| crystal | space group | case | method | remark | result |
|---|---|---|---|---|---|
| rock-salt InN (001) surface | - | 4.7 Å film | PET-OMAD-S (machine-learned potential) | - | E_surf 0.82 J/m2 |
| tetragonal intermetallic AlAg | P4/mmm | neutral Al vacancy (next to 4 Ag and 8 Al), 24-atom cell | DFT-r2SCAN | - | mean radial shift ⟨Δr⟩ of the defect's first neighbours (negative if inward) -0.019 Å; maximum host-atom displacement 0.053 Å |
| hexagonal titanium mercury lead carbide (Ti4HgPbC2) | P-6m2 | Bi at the Pb position, 1 in 4 | DFT-PBEsol | - | lattice constant a 3.146 Å; cell length c 13.82 Å; avg. dopant–NN distance (12 neighbors) 3.074 Å; relative change in volume per atom 0.216 % |
| tetragonal YTi2S4I (101) surface | P4/mmm | 12.4 Å film | DFT-PBEsol | - | near-Fermi-level density of states (DOS, window half-width ≈ 0.2 eV) 0.468 states/eV per atom |
| rhombohedral indium gallium antimonide (In5Ga2Sb7) | R3m | Te at the Sb position (site 6 of 7), 14.3% Te | DFT-r2SCAN | doubtful | near-Fermi-level density of states (DOS, window half-width ≈ 0.4 eV) 0.200 states/eV per atom |
| roquesite (CuInS2) | - | Zn at the In position, 1 in 8 | DFT-PBEsol | - | theoretical HOMO-LUMO gap 0.000 eV |
| tetragonal Mg4ZrGeO8 | I-4 | - | DFT-PBEsol | - | average volume per atom 13.0 Å3/atom |
| rhombohedral magnesium calcium oxide (MgCaO2) | R-3m | (10-10) slab, 3.7 Å film | rigid-ion Morse (force field) | - | E_surf 1.51 J/m2 |
| monoclinic SnGe2Te3 (010) surface | Cm | 8.6 Å film | DFT-PBE | - | conduction band minimum below the vacuum level 4.04 eV |
| trigonal platinum sulfide (PtS2) | P-3m1 | atomically thin sheet, 1 layer | DFT-PBEsol | - | me* 0.40 m_0 |
| rhombohedral SnPS3 | R-3 | Ga at the Sn position, 1 in 6 | r2SCAN+rVV10 | - | lattice constant a 6.522 Å; cell length c 19.23 Å; avg. dopant–NN distance (6 neighbors) 2.729 Å; relative change in volume per atom -1.461 % |
| hexagonal diamond Sn | - | substitutional As, 6.25% As | DFT-PBE | - | near-Fermi-level density of states (DOS, window half-width ≈ 0.4 eV) 0.224 states/eV per atom |